Computed values

## adsorbate-free Cu(111), N atom (bonded to 2 C and Hf; N-C 1.45 to 1.46 Å, N-Hf 2.06 Å) of intact adsorbed Hf(NEtMe)4, θ = 0.67 nm⁻²
r2SCAN ΔSCF on r2SCAN+rVV10 geometries results
remark: not checked against measurements; the hole is probably overscreened in this small cell; a charge-transfer final state, so the main line may lie higher
core-level N 1s binding-energy shift (relative to N bonded to 2 C and Hf in gaseous Hf(NEtMe)4, after adding the adsorbate-free surface's work function): 0.02 eV
final-state (screening) part of the N 1s shift (relative to N bonded to 2 C and Hf in gaseous Hf(NEtMe)4, after adding the adsorbate-free surface's work function): -1.46 eV

## hydroxylated (0001) surface of α-Al₂O₃ with a bridging OH density of 15.3 nm⁻², N atom (in C9H17N2Zr; bonded to 2 C and Zr; one of 2 alike) of the adsorbed product of the step O-H* + ZrCp(NMe2)3 → O-Zr(C5H5)(NMe2)2* + HNMe2, θ = 0.73 nm⁻²
r2SCAN ΔSCF on r2SCAN+rVV10 geometries results
remark: not checked against measurements; the product may have lower forms
ΔE_B(N 1s) referenced to the mean of 3 N atoms bonded to 2 C and Zr in gas-phase CpZr(NMe2)3: -1.59 eV
initial-state part of the N 1s shift (relative to N bonded to 2 C and Zr in gaseous ZrCp(NMe2)3, a mean over 3 such atoms): -0.97 eV
final-state (screening) part of the N 1s shift (relative to N bonded to 2 C and Zr in gaseous ZrCp(NMe2)3, a mean over 3 such atoms): -0.62 eV

## Al₂O₃-covered GaN(0001), N atom (bonded to 3 Ga at 1.83 to 1.84 Å; 2.1 Å from the defect's centre; 4.2 Å into the GaN from the interface at the Ga face (0001) of GaN) at a Ga vacancy (charge -3; 3.4 Å into the GaN from the interface at the Ga face (0001) of GaN) in a stack
PBEsol ΔSCF on HSE06 geometries results
remark: atoms' shifts narrowly missed their lab check; one small model of the interface; the glass has partly ordered; includes a wider rearrangement of the stack
N 1s core-level shift relative to the same atom in the defect-free structure: -2.33 eV
initial-state contribution to the N 1s core-level shift relative to the same atom without the defect: -2.38 eV
screening part of the defect-induced N 1s core-level shift (same atom, with vs. without the defect): 0.05 eV

## bare anatase TiO2(101), N atom (bonded to 2 C, and to Ti of the surface) of intact adsorbed pyridine, coverage 0.86 per nm²
r2SCAN ΔSCF on r2SCAN+rVV10 geometries results
remark: not checked against measurements
N 1s XPS binding-energy shift relative to N bonded to 2 C in gas-phase py: 0.55 eV
initial-state part of the N 1s shift (relative to N bonded to 2 C in gaseous pyridine): 2.06 eV
final-state (screening) part of the N 1s shift (relative to N bonded to 2 C in gaseous pyridine): -1.51 eV

## Si₃N₄ on the polar planes of GaN, N atom (bonded to 3 Si at 1.75 to 1.86 Å; 3.3 Å from the defect's centre; 2.8 Å into the amorphous Si3N4 from the interface at the N face (000-1) of GaN) at interstitial H (charge +1; 0.2 Å into the amorphous Si3N4 from the interface at the N face (000-1) of GaN) in a stack
r2SCAN ΔSCF on HSE06 geometries results
remark: atoms' shifts narrowly missed their lab check; one small model of the interface; includes this model's interface dipole
N 1s XPS chemical shift relative to the average binding energy inside defect-free GaN: 0.93 eV

## BN in #216, complex of a Mg dopant on a B site and an O dopant on a N site, charge 0, atom: N with 3 B at 1.50 to 1.51 Å and 1 Mg at 1.82 Å, 1.8 Å from the defect
HSE06 ΔSCF on r2SCAN geometries results
remark: such values missed their lab check
change in nitrogen 1s binding energy from its perfect-crystal value: -1.45 eV

## SiO₂ on the Si₃N₄ substrate, N atom (bonded to 3 Si at 1.72 to 1.91 Å; 1.9 Å from the defect's centre; 5.0 Å into the amorphous Si3N4 from the other interface) at a Si dangling bond (backed by three N) (charge -1; 6.9 Å into the amorphous Si3N4 from the interface) in a stack
HSE06 ΔSCF results
remark: atoms' shifts narrowly missed their lab check; one small model of the interface
N 1s core-level shift relative to the same atom in the defect-free structure: -1.46 eV

## hydroxylated monoclinic HfO2(001), with 7.6 bridging OH per nm², N atom (in C4H13HfN2O; bonded to 2 C and Hf; one of 2 alike) of the adsorbed product of the step O-Hf(NMe2)3* + H2O → O-Hf(NMe2)2(OH)* + HNMe2 (earlier: Hf(NMe2)4 binds at O-H and loses NMe2 as HNMe2), coverage 0.95 per nm²
HSE06 ΔSCF on r2SCAN+rVV10 geometries results
remark: not checked against measurements; the product may have lower forms
N 1s binding energy shift relative to N bonded to 2 C and one Hf in gas-phase TDMAH: -0.50 eV

## Al₂O₃-covered Al₀.₂₅Ga₀.₇₅N(0001), N atom (bonded to 1 Al at 1.90 Å and 3 Ga at 1.96 to 1.97 Å; 3.5 Å from the defect's centre; 3.5 Å into the Al0.25Ga0.75N from the interface at the N face (000-1) of Al0.25Ga0.75N) at an N dangling bond (backed by three Ga) with S in place of the N (charge 0; 0.5 Å into the Al0.25Ga0.75N from the interface at the N face (000-1) of Al0.25Ga0.75N) in a stack
r2SCAN ΔSCF on HSE06 geometries results
remark: atoms' shifts narrowly missed their lab check; one small model of the interface; the glass has partly ordered
N 1s XPS chemical shift relative to the average binding energy inside defect-free Al₀.₂₅Ga₀.₇₅N: 0.19 eV

## hydroxylated wurtzite ZnO(0001) (5.6 bridging OH/nm²), N atom (in C8H21N2Sn; bonded to 2 C and Sn, and to Zn of the surface; one of 2 alike) of the adsorbed product of the step O-H* + Sn(tBu)(NMe2)3 → O-Sn(tBu)(NMe2)2* + HNMe2, θ = 0.92 nm⁻²
r2SCAN ΔSCF on r2SCAN+rVV10 geometries results
remark: not checked against measurements; the slab has an unscreened polarization field; the product may have lower forms
core-level N 1s binding-energy shift (relative to N bonded to 2 C and Sn in gaseous Sn(tBu)(NMe2)3): -1.71 eV
initial-state part of the N 1s shift (relative to N bonded to 2 C and Sn in gaseous Sn(tBu)(NMe2)3): -0.37 eV
final-state (screening) part of the N 1s shift (relative to N bonded to 2 C and Sn in gaseous Sn(tBu)(NMe2)3): -1.34 eV

## TiN(100) (clean surface), N atom (in C2H6N; bonded to 2 C, and to Ti of the surface) of the adsorbed product of the step Hf(NMe2)3* → Hf(NMe2)2* + NMe2* (earlier: Hf(NMe2)4 dissociates at its bond to NMe2), θ = 0.86 nm⁻²
RPBE ΔSCF on r2SCAN+rVV10 geometries results
remark: not checked against measurements; the program warned about the relaxation's electronic state; the product may have lower forms
N 1s core-level shift relative to N bonded to 2 C and Hf in gas-phase Hf(NMe2)4 (adsorbate-free surface's work function added): -2.49 eV

## AlN(101̄0) (clean surface), N atom (in C2H6N; bonded to 2 C, and to 2 Al of the surface) of reacted Ta(NMe2)5 (split into C8H24N4Ta (on Al and N) and C2H6N (on Al)), θ = 0.59 nm⁻²
r2SCAN ΔSCF on r2SCAN+rVV10 geometries results
remark: not checked against measurements; other products may be lower
N 1s binding energy shift with respect to N bonded to 2 C and Ta in gaseous pentakis(dimethylamido)tantalum, average of 5 such atoms: 0.17 eV
initial-state component of the N 1s core-level shift (CLS) with respect to N bonded to 2 C and Ta in the free Ta(NMe2)5 molecule, averaged over the 5 such atoms: 1.05 eV
ΔE_FS(N 1s) relative to N bonded to 2 C and Ta in gaseous Ta(NMe2)5, mean over 5 such atoms: -0.88 eV

## β-Si₃N₄ (0001) with surface densities of 6.0 nm⁻² for NH₂ and 6.0 nm⁻² for NH, N atom (in C9H17N2Zr; bonded to 2 C and Zr; accepting an H bond from N; one of 2 alike) of the adsorbed product of the step N-H* + ZrCp(NMe2)3 → N-Zr(C5H5)(NMe2)2* + HNMe2, θ = 0.67 nm⁻²
HSE06 ΔSCF on r2SCAN+rVV10 geometries results
remark: not checked against measurements; the product may have lower forms
ΔE_B(N 1s) referenced to the mean of 3 N atoms bonded to 2 C and Zr in gas-phase CpZr(NMe2)3: -0.95 eV

## Al2SiO5 on GaN(0001), N atom (bonded to 3 Ga at 1.85 to 1.86 Å; 0.0 Å from the defect's centre; 1.1 Å into the GaN from the interface at the N face (000-1) of GaN) at an N dangling bond (backed by three Ga) (charge -1; 1.1 Å into the GaN from the interface at the N face (000-1) of GaN) in a stack
HSE06 ΔSCF results
remark: atoms' shifts narrowly missed their lab check; one small model of the interface
N 1s core-level shift relative to the same atom in the defect-free structure: -2.65 eV

## 4H-CSi in #186, complex of an Al dopant on a Si site and a N dopant on a C site, 4H polytype, charge 0, on the Si site with 4 C at 1.88 to 1.89 Å and the C site with 4 Si at 1.88 to 1.90 Å, atom: N with 3 Si at 1.86 to 1.87 Å and 1 Al at 2.00 Å, part of the defect
HSE06 ΔSCF on r2SCAN geometries results
remark: such values missed their lab check
N 1s XPS chemical shift vs. N on the C site (q = +1): -0.85 eV

## ZrO₂(1̄11) (monoclinic, clean surface), N atom (bonded to 2 C and Hf, and to Zr of the surface; one of 2 alike) of intact adsorbed Hf(NEtMe)4, θ = 0.75 nm⁻²
PBEsol ΔSCF on r2SCAN+rVV10 geometries results
remark: not checked against measurements
N 1s binding energy shift vs. N bound to 2 C and Hf in gaseous TEMAH: -0.22 eV

## H-terminated Si(100)-(2×1) (one H per dimer atom), N atom (in C8H18N2Ni; bonded to 2 C and Ni; one of 2 alike) of the adsorbed product of the step Si-H* + Ni(iPr-amd)2 → Si-Ni(iPr-amd)* + HiPr-amd (iPr-amd = N,N'-diisopropylacetamidinato), θ = 0.85 nm⁻²
HSE06 ΔSCF on r2SCAN+rVV10 geometries results
remark: not checked against measurements; the product may have lower forms
N 1s XPS peak shift in binding energy, referenced to N with 3 bonded H neighbours in NH₃ vapour: -3.05 eV

## SiO2 on the polar faces of GaN, N atom (bonded to 1 Si at 1.88 Å and 3 Ga at 1.89 to 1.97 Å; bonded to the added Si; 1.6 Å into the GaN from the interface at the Ga face (0001) of GaN) at a Ga dangling bond (backed by three N) with Si in place of the Ga (charge 0; 0.6 Å into the GaN from the interface at the Ga face (0001) of GaN) in a stack
HSE06 ΔSCF results
remark: atoms' shifts narrowly missed their lab check; one small model of the interface
N 1s core-level shift relative to the same atom in the defect-free structure: 0.12 eV

## Si₄O₅N₂ on (001) silicon, N atom (bonded to 3 Si at 1.72 to 1.77 Å; 3.3 Å from the defect's centre; 4.0 Å into the amorphous Si4O5N2 from the interface) at an N dangling bond (backed by two Si) with S in place of the N (charge 0; 4.0 Å into the amorphous Si4O5N2 from the interface) in a stack
r2SCAN ΔSCF on HSE06 geometries results
remark: atoms' shifts narrowly missed their lab check; one small model of the interface
N 1s core-level shift relative to the same atom in the defect-free structure: 0.13 eV

## hydroxylated bixbyite In₂O₃(111) surface with 3.4 bridging OH groups per nm², N atom (in C8H24N4Ta; bonded to 2 C and Ta) of the adsorbed product of the step O-H* + Ta(NMe2)5 → O-Ta(NMe2)4* + HNMe2, θ = 0.56 nm⁻²
HSE06 ΔSCF on r2SCAN+rVV10 geometries results
remark: not checked against measurements; the product may have lower forms
N 1s binding energy shift with respect to N bonded to 2 C and Ta in gaseous pentakis(dimethylamido)tantalum, average of 5 such atoms: 0.17 eV

## adsorbate-free Rh(111), N atom (in C2H6N; bonded to 2 C, and to 2 Rh of the surface) of reacted Ta(NMe2)5 (split into C8H24N4Ta (on Rh) and C2H6N (on Rh)), θ = 1.01 nm⁻²
PBEsol ΔSCF on r2SCAN+rVV10 geometries results
remark: not checked against measurements; other products may be lower
core-level N 1s binding-energy shift (relative to N bonded to 2 C and Ta in gaseous Ta(NMe2)5, a mean over 5 such atoms, after adding the adsorbate-free surface's work function): 0.92 eV

## adsorbate-free Co(0001), N atom (bonded to 3 Si, and to Co of the surface) of intact adsorbed trisilylamine, θ = 1.19 nm⁻²
PBEsol ΔSCF on r2SCAN+rVV10 geometries results
remark: not checked against measurements; at best metastable, as a reacted form is lower
work-function-corrected N 1s binding energy shift vs. N with 3 bonded Si neighbours in SiH₃(NSi₂H₆) vapour (Φ of the adsorbate-free surface added): -1.44 eV

## H/Si₀.₅Ge₀.₅(100)-(2×1) with two H per dimer, one on each atom, N atom (in NH2; bonded to 2 H, and to Si of the surface) of reacted NH (turned into NH2 (with H from the slab, on Si)), θ = 0.82 nm⁻²
HSE06 ΔSCF on r2SCAN+rVV10 geometries results
remark: not checked against measurements; one random arrangement of the alloy; other products may be lower
N 1s XPS peak shift in binding energy, referenced to N with 3 bonded H neighbours in NH₃ vapour: -2.49 eV

## bare NiSi(010), in the setting Pnma, whose b is the shortest axis, N atom (bonded to H and 2 Si, and to Si of the surface) of intact adsorbed SiMe3(NHSiMe3), coverage 0.44 per nm²
PBEsol ΔSCF on r2SCAN+rVV10 geometries results
remark: not checked against measurements; the thin slab distorts; the surface is metastable, as it has a lower form; at best metastable, as a reacted form is lower
core-level N 1s binding-energy shift (relative to N bonded to H and 2 Si in gaseous SiMe3(NHSiMe3), after adding the adsorbate-free surface's work function): 1.02 eV

## adsorbate-free Pt(111), N atom (in C2H6N; bonded to 2 C, and to 2 Pt of the surface) of the adsorbed product of the step Ti(NMe2)4 → Ti(NMe2)3* + NMe2*, θ = 0.94 nm⁻²
RPBE ΔSCF on r2SCAN+rVV10 geometries results
remark: not checked against measurements; the program warned about the relaxation's electronic state; the product may have lower forms
N 1s binding energy shift with respect to N bound to 2 C and one Ti in gas-phase TDMAT (work function of the adsorbate-free surface added): 1.31 eV

## adsorbate-free W(110), N atom (bonded to 2 C and Ti, and to W of the surface; one of 3 alike) of intact adsorbed Ti(NMe2)4, θ = 0.88 nm⁻²
PBEsol ΔSCF on r2SCAN+rVV10 geometries results
remark: not checked against measurements; at best metastable, as a reacted form is lower
N 1s binding energy shift with respect to N bound to 2 C and one Ti in gas-phase TDMAT (work function of the adsorbate-free surface added): 0.73 eV

## SiO₂ on the polar planes of Al₀.₂₅Ga₀.₇₅N, N atom (bonded to 1 Si at 1.74 Å, 1 Al at 2.00 Å and 2 Ga at 2.02 to 2.05 Å; bonded to the added Si; 1.3 Å into the Al0.25Ga0.75N from the interface at the metal face (0001) of Al0.25Ga0.75N) at a Ga dangling bond (backed by three N) with Si in place of the Ga (charge +2; 1.6 Å into the Al0.25Ga0.75N from the interface at the metal face (0001) of Al0.25Ga0.75N) in a stack
HSE06 ΔSCF results
remark: atoms' shifts narrowly missed their lab check; one small model of the interface
N 1s XPS chemical shift relative to the average binding energy inside defect-free Al₀.₂₅Ga₀.₇₅N: 1.47 eV

## Si₃N₄ on the polar planes of Al₀.₂₅Ga₀.₇₅N, N atom (bonded to 4 Si at 1.73 to 1.93 Å; 5.0 Å from the defect's centre; 5.5 Å into the amorphous Si3N4 from the interface at the metal face (0001) of Al0.25Ga0.75N) at an N vacancy (charge +3; 3.7 Å into the amorphous Si3N4 from the interface at the N face (000-1) of Al0.25Ga0.75N) in a stack
PBEsol ΔSCF on HSE06 geometries results
remark: atoms' shifts narrowly missed their lab check; one small model of the interface; includes a wider rearrangement of the stack; atoms move off their sites; a bond of the stack has broken
N 1s core-level shift relative to the same atom in the defect-free structure: 2.35 eV
initial-state contribution to the N 1s core-level shift relative to the same atom without the defect: 2.60 eV
screening part of the defect-induced N 1s core-level shift (same atom, with vs. without the defect): -0.25 eV

## dehydrated a-SiO₂ (strained, exposed Si sites, 1.4 free OH nm⁻²), N atom (bonded to H, C and Si, and to Si of the surface) of intact adsorbed SiH2(NHtBu)2, θ = 0.69 nm⁻²
r2SCAN ΔSCF on r2SCAN+rVV10 geometries results
remark: not checked against measurements; one small patch, and a learned potential made the glass; the surface is metastable, as it has a lower form
core-level N 1s binding-energy shift (relative to N bonded to H, C and Si in gaseous SiH2(NHtBu)2): 2.40 eV
initial-state part of the N 1s shift (relative to N bonded to H, C and Si in gaseous SiH2(NHtBu)2): 3.42 eV
final-state (screening) part of the N 1s shift (relative to N bonded to H, C and Si in gaseous SiH2(NHtBu)2): -1.02 eV

## orthorhombic Hf₀.₅Zr₀.₅O₂ sandwiched between two TiN(111) electrodes with 5.6 extra O/nm², N atom (bonded to 6 Ti at 2.05 to 2.14 Å; 3.0 Å from the defect's centre; 1.1 Å into the electrode from the electrode's outer plane that the polarization points towards) at C on N's site (1.1 Å into the electrode from the electrode's outer plane that the polarization points towards) in a stack
r2SCAN ΔSCF results
remark: atoms' shifts narrowly missed their lab check; one small model of the interface; the oxide has a head-to-head domain wall
N 1s core-level shift relative to the same atom in the defect-free structure: -0.11 eV

## GaN, Be interstitial defect, charge +2, atom: N with 1 Be at 1.68 Å and 4 Ga at 2.03 to 2.10 Å, 1.7 Å from the defect
PBEsol ΔSCF on r2SCAN geometries results
remark: such values missed their lab check
change in nitrogen 1s binding energy from its perfect-crystal value: 1.33 eV

## adsorbate-free Ir(111), N atom (bonded to O and Co) of intact adsorbed Co(CO)3(NO), θ = 0.98 nm⁻²
r2SCAN ΔSCF on r2SCAN+rVV10 geometries results
remark: not checked against measurements; at best metastable, as a reacted form is lower
N 1s BE shift (adsorbate-free surface WF added, ref. N bound to O and Co in Co(CO)₃(NO) gas): -2.53 eV
initial-state part of the N 1s shift (relative to N bonded to O and Co in gaseous Co(CO)3(NO), after adding the adsorbate-free surface's work function): 0.58 eV
final-state (screening) part of the N 1s shift (relative to N bonded to O and Co in gaseous Co(CO)3(NO), after adding the adsorbate-free surface's work function): -3.11 eV